Calculated properties

second transition state in the aqueous cleavage of the Si-C bond of Si(OH)3-CH2Cl (a cluster model of a low-k film, as made or after a plasma) by water, 3 further explicit waters, in pure water, associative path; at this point: Si-C breaks and 2 H transfers / ωB97M-V/SMD//B3LYP-D4 / Wiberg bond index (WBI) for the Si-C bond to the departing group: 0.15 / IAO charge on the central Si atom: 1.90 e / IAO atomic charge on the departing C atom: -0.79 e
third transition state in the aqueous cleavage of the Si-C bond of SiF3-CH3 (a cluster model of a low-k organosilicate) by HF2⁻, 3 further explicit waters, etchant at 1 mol/L, associative path; at this point: Si-C breaks and 2 H transfers / ωB97M-V/SMD//B3LYP-D4 / Wiberg bond index (WBI) for the Si-C bond to the departing group: 0.39 / IAO charge on the central Si atom: 1.97 e / IAO atomic charge on the departing C atom: -0.95 e
third transition state in the aqueous cleavage of the Si-C bond of Si(OH)F2-CH3 (a cluster model of a low-k organosilicate) by HF2⁻, 3 further explicit waters, etchant at 1 mol/L, associative path; at this point: 3 H transfers / ωB97M-V/SMD//B3LYP-D4 / Wiberg bond index (WBI) for the Si-C bond to the departing group: 0.69 / IAO charge on the central Si atom: 1.87 e / IAO atomic charge on the departing C atom: -0.93 e
the second transition state in the aqueous cleavage of the Si-C bond of Si(OH)3-CH2OH (a cluster model of a low-k film, as made or after a plasma) by HF, 3 further explicit waters, etchant at 1 mol/L, associative path; at this point: Si-C breaks and 4 H transfers / ωB97M-V/SMD//B3LYP-D4 / Wiberg bond index (WBI) for the Si-C bond to the departing group: 0.41 / IAO charge on the central Si atom: 1.87 e / IAO atomic charge on the departing C atom: -0.44 e
intermediate in the aqueous cleavage of the Si-C bond of SiF3-CH3 (a cluster model of a low-k organosilicate) by two HF, 3 further explicit waters, etchant at 1 mol/L, its parts already together, associative path; at this point: adduct / ωB97M-V/SMD//B3LYP-D4 / Wiberg bond index (WBI) for the Si-C bond to the departing group: 0.80 / IAO charge on the central Si atom: 1.94 e / IAO atomic charge on the departing C atom: -0.94 e
first transition state in the aqueous cleavage of the Si-C bond of Si(OH)F2-CH3 (a cluster model of a low-k organosilicate) by acid hydrolysis with H3O⁺, 3 further explicit waters, etchant at 1 mol/L, associative path; at this point: Si-O forms and H transfer / ωB97M-V/SMD//B3LYP-D4 / Wiberg bond index (WBI) for the Si-C bond to the departing group: 0.82 / IAO charge on the central Si atom: 1.91 e / IAO atomic charge on the departing C atom: -0.94 e / Wiberg bond index of the forming Si–O bond: 0.32
second transition state in the aqueous cleavage of the Si-C bond of Si(OH)3-CH3 (a cluster model of a low-k organosilicate) by water (helped by ethylenediamine), 3 further explicit waters, etchant at 1 mol/L, associative path; at this point: Si-C breaks and H transfer / ωB97M-V/SMD//B3LYP-D4 / Wiberg bond index (WBI) for the Si-C bond to the departing group: 0.19 / IAO charge on the central Si atom: 1.87 e / IAO atomic charge on the departing C atom: -1.08 e
first transition state in the aqueous cleavage of the Si-C bond of Si(OH)3-CH2SiH3 (a cluster model of SiC or SiCO) by acid hydrolysis with H3O⁺, 6 further explicit waters, etchant at 1 mol/L, direct path with no adduct; at this point: H transfer / ωB97M-V/SMD//B3LYP-D4 / Wiberg bond index (WBI) for the Si-C bond to the departing group: 0.53 / IAO charge on the central Si atom: 1.90 e / IAO atomic charge on the departing C atom: -1.13 e
first transition state in the aqueous cleavage of the Si-C bond of SiF3-CH3 (a cluster model of a low-k organosilicate) by HF with H3O⁺, 3 further explicit waters, etchant at 1 mol/L, its parts already together, associative path; at this point: Si-F forms / ωB97M-V/SMD//B3LYP-D4 / Wiberg bond index (WBI) for the Si-C bond to the departing group: 0.83 / IAO charge on the central Si atom: 1.97 e / IAO atomic charge on the departing C atom: -0.94 e / Wiberg bond index of the forming Si–F bond: 0.21
Si(OSiH₃)₃–CH₃ molecule in water, unreacted, with the bond to be attacked shown as a dash / ωB97M-V/SMD//B3LYP-D4 / Wiberg bond index (WBI) for the Si-C bond to the departing group: 0.82 / IAO charge on the central Si atom: 1.84 e / IAO atomic charge on the departing C atom: -0.93 e / HOMO energy: -10.901 eV / E_LUMO (possibly a diffuse state): 0.839 eV
intermediate in the aqueous cleavage of the Si-C bond of Si(OH)3-CH2SiH3 (a cluster model of SiC or SiCO) by F⁻, 3 further explicit waters, etchant at 1 mol/L, associative path; at this point: adduct / ωB97M-V/SMD//B3LYP-D4 / Wiberg bond index (WBI) for the Si-C bond to the departing group: 0.72 / IAO charge on the central Si atom: 1.82 e / IAO atomic charge on the departing C atom: -1.12 e / Wiberg bond index (WBI) for the new Si-F bond: 0.44
the second transition state in the aqueous cleavage of the Si-C bond of Si(OH)2F-CH2SiH3 (a cluster model of SiC or SiCO) by HF2⁻, 3 further explicit waters, etchant at 1 mol/L, associative path; at this point: Si-C breaks and H transfer / ωB97M-V/SMD//B3LYP-D4 / Wiberg bond index (WBI) for the Si-C bond to the departing group: 0.44 / IAO charge on the central Si atom: 1.92 e / IAO atomic charge on the departing C atom: -1.09 e
the second transition state in the aqueous cleavage of the Si-C bond of Si(OH)3-CH2OH (a cluster model of a low-k film, as made or after a plasma) by F⁻, 3 further explicit waters, etchant at 1 mol/L, associative path; at this point: Si-C breaks and H transfer / ωB97M-V/SMD//B3LYP-D4 / Wiberg bond index (WBI) for the Si-C bond to the departing group: 0.17 / IAO charge on the central Si atom: 1.94 e / IAO atomic charge on the departing C atom: -0.58 e
first transition state in the aqueous cleavage of the Si-C bond of Si(OSiH3)3-CH3 (a cluster model of a low-k organosilicate) by water (helped by NH3), 3 further explicit waters, etchant at 1 mol/L, associative path; at this point: Si-O forms and H transfer / ωB97M-V/SMD//B3LYP-D4 / Wiberg bond index (WBI) for the Si-C bond to the departing group: 0.80 / IAO charge on the central Si atom: 1.76 e / IAO atomic charge on the departing C atom: -0.90 e / Wiberg bond index of the forming Si–O bond: 0.39
intermediate in the aqueous cleavage of the Si-C bond of SiF3-CH3 (a cluster model of a low-k organosilicate) by F⁻, 3 further explicit waters, etchant at 1 mol/L, associative path; at this point: adduct / ωB97M-V/SMD//B3LYP-D4 / Wiberg bond index (WBI) for the Si-C bond to the departing group: 0.73 / IAO charge on the central Si atom: 1.90 e / IAO atomic charge on the departing C atom: -0.93 e / Wiberg bond index (WBI) for the new Si-O bond: 0.32
first transition state in the aqueous cleavage of the Si-C bond of Si(OSiH3)2(OH)-CH3 (a cluster model of a low-k organosilicate) by acid hydrolysis with H3O⁺, 3 further explicit waters, etchant at 1 mol/L, dissociative path; at this point: Si-C breaks and 3 H transfers / ωB97M-V/SMD//B3LYP-D4 / Wiberg bond index (WBI) for the Si-C bond to the departing group: 0.46 / IAO charge on the central Si atom: 1.93 e / IAO atomic charge on the departing C atom: -0.92 e
the first transition state in the aqueous cleavage of the Si-C bond of Si(OH)3-CH3 (a cluster model of a low-k organosilicate) by HF with H3O⁺, 3 further explicit waters, etchant at 1 mol/L, its parts already together, associative path; at this point: Si-F forms and 3 H transfers / ωB97M-V/SMD//B3LYP-D4 / Wiberg bond index (WBI) for the Si-C bond to the departing group: 0.80 / IAO charge on the central Si atom: 1.82 e / IAO atomic charge on the departing C atom: -0.93 e / Wiberg bond index of the forming Si–F bond: 0.21
first transition state in the aqueous cleavage of the Si-C bond of Si(CH2SiH3)(OH)2-CH2SiH3 (a cluster model of SiC or SiCO) by acid hydrolysis with H3O⁺, 3 further explicit waters, etchant at 1 mol/L, direct path with no adduct; at this point: H transfer / ωB97M-V/SMD//B3LYP-D4 / Wiberg bond index (WBI) for the Si-C bond to the departing group: 0.55 / IAO charge on the central Si atom: 1.76 e / IAO atomic charge on the departing C atom: -1.12 e
second intermediate in the aqueous cleavage of the Si-C bond of Si(CH2SiH3)2F-CH2SiH3 (a cluster model of SiC or SiCO) by water, 3 further explicit waters, in pure water, associative path; at this point: adduct / ωB97M-V/SMD//B3LYP-D4 / Wiberg bond index (WBI) for the Si-C bond to the departing group: 0.68 / IAO charge on the central Si atom: 1.57 e / IAO atomic charge on the departing C atom: -1.10 e / Wiberg bond index (WBI) for the new Si-O bond: 0.62
first transition state in the aqueous cleavage of the Si-C bond of Si(OH)F2-CH2SiH3 (a cluster model of SiC or SiCO) by HF2⁻, 3 further explicit waters, etchant at 1 mol/L, associative path; at this point: Si-F forms and Si-O forms / ωB97M-V/SMD//B3LYP-D4 / Wiberg bond index (WBI) for the Si-C bond to the departing group: 0.73 / IAO charge on the central Si atom: 1.85 e / IAO atomic charge on the departing C atom: -1.12 e
Si(OH)₃–CH₂NH₂ molecule in water, unreacted, with the bond to be attacked shown as a dash / ωB97M-V/SMD//B3LYP-D4 / Wiberg bond index (WBI) for the Si-C bond to the departing group: 0.76 / IAO charge on the central Si atom: 1.86 e / IAO atomic charge on the departing C atom: -0.59 e / HOMO energy: -9.336 eV / E_LUMO (possibly a diffuse state): 0.728 eV
intermediate in the aqueous cleavage of the Si-C bond of SiF3-CH(SiH3)2 (a cluster model of SiC or SiCO) by F⁻, 3 further explicit waters, etchant at 1 mol/L, associative path; at this point: adduct / ωB97M-V/SMD//B3LYP-D4 / Wiberg bond index (WBI) for the Si-C bond to the departing group: 0.66 / IAO charge on the central Si atom: 1.89 e / IAO atomic charge on the departing C atom: -1.28 e / Wiberg bond index (WBI) for the new Si-O bond: 0.34
the third transition state in the aqueous cleavage of the Si-C bond of Si(NH2)3-CH2SiH3 (a cluster model of SiCN) by water, 3 further explicit waters, in pure water, associative path; at this point: Si-C breaks and H transfer / ωB97M-V/SMD//B3LYP-D4 / Wiberg bond index (WBI) for the Si-C bond to the departing group: 0.14 / IAO charge on the central Si atom: 1.78 e / IAO atomic charge on the departing C atom: -1.22 e
first intermediate in the aqueous cleavage of the Si-C bond of SiF3-CH3 (a cluster model of a low-k organosilicate) by water, 4 further explicit waters, in pure water, associative path; at this point: adduct / ωB97M-V/SMD//B3LYP-D4 / Wiberg bond index (WBI) for the Si-C bond to the departing group: 0.80 / IAO charge on the central Si atom: 1.93 e / IAO atomic charge on the departing C atom: -0.94 e / Wiberg bond index (WBI) for the new Si-O bond: 0.41